Calculated properties

Formula	Symmetry	Functional	Result
C10H12N2O3S	P-1, no. 2	r2SCAN+rVV10 shifted to the HSE06 gap	calculated offset of the absorption onset above the band gap 0.03 eV; direct optical absorption onset E_onset at 10 μm⁻¹ 2.93 eV; absorption coefficient at 589 nm from direct transitions 0.00 per μm; limiting efficiency of a 0.5-micrometre-thick solar cell based on the direct absorption spectrum 6.0 %
TiVGeC	P6_3mc, no. 186	r²SCAN	average spin moment per V atom including induced moments 0.47 Bohr magnetons
SrNi5Sb2	Immm	r²SCAN	unscreened Drude ħω_p 3.28 eV; minimum unscreened plasma energy over polarizations 2.90 eV; position of the lowest plasmon resonance 14.40 eV; LSPR quality factor −ε′/ε″ (λ = 633 nm) 0.50; solar absorptance αs (opaque) 41 %; daylight transmittance of a 10 nm film 41 %
CuCoBr4	I-4, no. 82	r2SCAN+U+rVV10	electron eff. mass (ab plane) 8.7 m_0; me*[001] 6.7 m_0
MoNiGe	Pnma, no. 62	r²SCAN	Mo 4d partial density of states at the Fermi level per eV per Mo atom 0.88; Ni 3d partial density of states at the Fermi level per eV per Ni atom 0.39; Ge 4s partial density of states at the Fermi level per eV per Ge atom 0.012; Ge 4p partial density of states at the Fermi level per eV per Ge atom 0.080
K2EuCuCl6	I4/mmm	r2SCAN+rVV10	heat of formation -2.00 eV per atom
LaMo2O7F	P2/c, no. 13	r²SCAN	me*[001] 1.9 m_0; effective electron mass in the b direction 3.4 m_0
Ru3RhAl4	I4/mmm, no. 139	r²SCAN	interband contribution to ε2 at 0.5 eV 51; interband contribution to ε2 at 0.75 eV 12; interband contribution to ε2 at 1 eV 5.3; interband contribution to ε2 at 1.25 eV 3.3; interband contribution to ε2 at 1.5 eV 2.7; interband contribution to ε2 at 2 eV 5.2
K4AuHCl2	P2/m, no. 10	r2SCAN+rVV10	effective electron mass in the b direction 0.27 m_0; electron effective mass along [10−1] 1.0 m_0; electron effective mass along [101] 1.6 m_0
Sm3Ru2Ge4	C2/m, no. 12	r²SCAN	Bader volume averaged over Sm sites 19.0 Å^3; Bader volume averaged over Ru sites 20.5 Å^3; Bader volume averaged over Ge sites 21.9 Å^3
NaLi2NpS4	I-4m2, no. 119	r²SCAN	hole effective mass mh* in the (001) plane 2.7 m_0; m*h,∥c 6.6 m_0
C12H12N2O7	P2_12_12, no. 18	r2SCAN+rVV10	n(C 2p) per atom summed over filled states 2.6; occupied C 2p band center relative to the valence band maximum -5.48 eV; n(H 1s) per atom summed over filled states 0.6; occupied H 1s band center relative to the valence band maximum -6.85 eV; n(O 2p) per atom summed over filled states 4.7; occupied O 2p band center relative to the valence band maximum -3.73 eV
CaYPd2In4	Amm2, no. 38	r²SCAN	interband contribution to ε2 at 3 eV 11; interband contribution to ε2 at 5 eV 5.8
TaMoS4	Cm, no. 8	r2SCAN+rVV10	effective hole mass for density of states calculations 3.3 m_0; NV (300 K) 1.5e+20 per cm³; energy separation to the next valence band of the same spin 0.28 eV
La2RuIr3As4	P-4m2, no. 115	r²SCAN	volume-normalised absorption cross-section of a small spherical particle in water over 400–700 nm 14 μm²/μm³; volume-normalised absorption cross-section of a small spherical particle in water over 700–1350 nm 6.3 μm²/μm³
VSbSe	C2/m, no. 12	r2SCAN+rVV10	mean Bader charge on vanadium atoms 1.16 e; mean Bader charge on antimony atoms -0.32 e; mean Bader charge on selenium atoms -0.84 e
Ba2Ni3CuSi2	P3m1	r²SCAN	V/N 20.1 A^3/atom
Ca8AuSn2	C2/m, no. 12	r²SCAN	ωp 1.99 eV; RMS Fermi velocity 3.54 ×10⁵ m/s; interconnect figure of merit ρλ 46.8 ×10⁻¹⁶ Ω m²; minimum plasma energy ħω_p 1.63 eV; largest principal plasma frequency 2.17 eV; ρ0λ along the best axis 40.1 ×10⁻¹⁶ Ω m²
dolomite-type SrSn(BO3)2	-	r²SCAN	electron eff. mass (ab plane) 0.55 m_0; me*[001] 1.1 m_0
LiMnNpO6	P42nm	r²SCAN	heat of formation -2.32 eV per atom
Na3Cr3TiS8	R-3m, no. 166	r²SCAN	electron DOS effective mass 3.1 m_0; conduction band effective density of states Nc at 300 K 1.3e+20 per cm³; spacing of the two lowest conduction bands in the spin channel of the CBM 0.00 eV; effective mass of holes 1.6 m_0; effective hole mass for density of states calculations 2.8 m_0; NV (300 K) 1.2e+20 per cm³
Na2CdTiF8	Cmmm, no. 65	r²SCAN	heat of formation -3.16 eV per atom
YZn2Al3	C2/m, no. 12	r²SCAN	interband contribution to ε2 at 0.5 eV 77; interband contribution to ε2 at 0.75 eV 59; interband contribution to ε2 at 1 eV 53; interband contribution to ε2 at 1.25 eV 51; interband contribution to ε2 at 1.5 eV 43; interband contribution to ε2 at 2 eV 33
Ti3VC2	Imma, no. 74	r²SCAN	Bader volume averaged over Ti sites 11.5 Å^3; Bader volume averaged over V sites 12.8 Å^3; Bader volume averaged over C sites 14.1 Å^3
C6H14CuO8	P2_1/c, no. 14	r2SCAN+rVV10	energy separation to the next valence band of the same spin 0.00 eV; energy spacing ΔE between the α- and β-spin valence-band tops 0.59 eV
Eu2UF8	I4/mmm, no. 139	r2SCAN+U	ρλ figure of merit along the worst transport axis 321 ×10⁻¹⁶ Ω m²; transport spin polarization 100 %
BaPb2S3	Immm	r2SCAN+rVV10	energy separation ΔE to the next valence band 0.52 eV
Y3ScRu8	R3m, no. 160	r²SCAN	DOS at EF 0.86 per eV per atom
Cr5SnSe8	Cm, no. 8	r²SCAN	distance between the nearest chromium and selenium atoms 2.48 Å; distance between the nearest tin and selenium atoms 2.85 Å
NbSeS	R3m, no. 160	HSE	maximum absolute site-projected moment within Nb spheres 0.52 Bohr magnetons
Ca5Zn2	C2/c, no. 15	r²SCAN	ρλ figure of merit along the worst transport axis 29.1 ×10⁻¹⁶ Ω m²; transport spin polarization -11 %
Sc3Ru2Rh	P4/mmm, no. 123	r²SCAN	n(Sc 3d) per atom summed over filled states 1.8; normalized first moment of the occupied Sc 3d projected density of states about EF -1.96 eV; n(Ru 4d) per atom summed over filled states 7.6; normalized first moment of the occupied Ru 4d projected density of states about EF -1.70 eV; n(Rh 4d) per atom summed over filled states 8.4; normalized first moment of the occupied Rh 4d projected density of states about EF -2.41 eV